Calculated properties

HSE predicts that Fr2NaCrH6 (P-3m1) has a calculated band gap of 4.72 eV. HSE gives Na₂HgIn₂Br₆ (C2/m) a calculated band gap of 2.66 eV.